Task: estimate the PET-OMAD-S (machine-learned potential) result for AgCu2Zn3 (space group P4/mmm, #123).
Answer: bulk modulus B 117 GPa

Q: What does r2SCAN give for InLu5 (space group P4/mmm, #123)?
A: The bulk modulus B is 49 GPa.

Task: estimate the HSE06 result for CaFe2NSi2 (space group I4/mmm, #139).
Answer: bulk modulus B 109 GPa

Q: What does HSE06 give for Cr2MnTa (space group F-43m, #216)?
A: The bulk modulus B is 259 GPa.

Task: estimate the r2SCAN result for Sc2AgSn (space group Fm-3m).
Answer: bulk modulus B 84 GPa

Task: estimate the HISS result for AlGaO2S2Zn (space group C2, #5).
Answer: bulk modulus B 77 GPa

Task: estimate the HSE06 result for BaCaSi2Zn2 (space group P-3m1, #164).
Answer: bulk modulus B 51 GPa

Q: What does MACE-MPA-0 (machine-learned potential) give for AlAsPSb (space group Cc, #9)?
A: The bulk modulus B is 40 GPa.

Task: estimate the PBEsol result for InAlO2 (space group P63/mmc).
Answer: bulk modulus B 159 GPa

Task: estimate the PET-OMat-S (machine-learned potential) result for As2Ca2CdMgSb2Sr2 (space group Cm, #8).
Answer: bulk modulus B 36 GPa

Q: What does HISS give for ZrIrNiSi2 (space group I-4m2)?
A: The bulk modulus B is 223 GPa.

Task: estimate the PBEsol result for NbPt2Ta7 (space group Amm2, #38).
Answer: bulk modulus B 221 GPa

Task: estimate the PET-MAD-S 1.6 (machine-learned potential) result for AgClCs2 (space group Cmcm, #63).
Answer: bulk modulus B 13 GPa

Task: estimate the r2SCAN result for NiRhVW (space group Pmmm, #47).
Answer: bulk modulus B 270 GPa

Q: What does PET-MAD-S 1.6+D3(BJ) (machine-learned potential) give for CdLiRbTe2 (space group I-4m2, #119)?
A: The bulk modulus B is 21 GPa.

Q: What does PBEsol give for Mo2Ta3V (space group P4/mmm, #123)?
A: The bulk modulus B is 228 GPa.